Gd3Pt2In3 (P-62m) by r2SCAN => Fermi-level density of states 0.57 per eV per atom
Cr2Pt9Ge (P4/mmm) by r2SCAN => Fermi-level density of states 1.05 per eV per atom
Y2Zn3Al (Fmmm) by r2SCAN => Fermi-level density of states 0.53 per eV per atom
Ti2Pt4Zn3 (C2/m) by r2SCAN => Fermi-level density of states 0.39 per eV per atom
SrSb3Se6 (P2_1/m) by r2SCAN+rVV10 => Fermi-level density of states 0.30 per eV per atom
V2MnNi9 (P4/mmm) by r2SCAN => Fermi-level density of states 0.36 per eV per atom
Ti2CrIr2CuAl2 (P-4m2) by r2SCAN => Fermi-level density of states 0.24 per eV per atom
Ca2PdGa2 (C2/m) by r2SCAN => Fermi-level density of states 0.56 per eV per atom
La2ON (R-3m) by r2SCAN => Fermi-level density of states 0.30 per eV per atom
NiRhAs6 (C2/m) by r2SCAN => Fermi-level density of states 0.39 per eV per atom
BiMn2GaS6 (P2_1/m) by r2SCAN => Fermi-level density of states 0.30 per eV per atom
SrCaRh4 (F-43m) by r2SCAN => Fermi-level density of states 1.21 per eV per atom
Sc2RuAl3 (P6_3/mmc) by r2SCAN => Fermi-level density of states 0.63 per eV per atom
Tl3FeO6 (Cmc2_1) by r2SCAN => Fermi-level density of states 0.040 per eV per atom
Mg2Pd4CuSb (R-3m) by r2SCAN => Fermi-level density of states 0.32 per eV per atom
TiPdPtZn (F-43m) by r2SCAN => Fermi-level density of states 0.67 per eV per atom
Co4Ni15Ir (P4/mmm) by r2SCAN => Fermi-level density of states 1.05 per eV per atom
FeZr6N4 (Cmcm) by r2SCAN => Fermi-level density of states 0.38 per eV per atom
Au6AlBi (P4/mmm) by r2SCAN => Fermi-level density of states 0.34 per eV per atom
Hf2Si (P6_3/mmc) by r2SCAN => Fermi-level density of states 0.26 per eV per atom
TaSe2 (P63mc) by r2SCAN+rVV10 => Fermi-level density of states 0.55 per eV per atom
Y4GeP3 (Pm-3m) by r2SCAN => Fermi-level density of states 0.27 per eV per atom
CaAg3Sb2 (Immm) by r2SCAN => Fermi-level density of states 0.14 per eV per atom
Sc2MgAu2 (P4/mbm) by r2SCAN => Fermi-level density of states 0.80 per eV per atom